formula & space group & functional & average volume per atom [Å3/atom] \\
\hline
monoclinic Sr$_8$PdCu$_2$ & C2/m, no. 12 & r²SCAN+rVV10 & 42.8 \\
tetragonal La$_{12}$Y$_3$In & P4/mmm, no. 123 & r2SCAN & 36.5 \\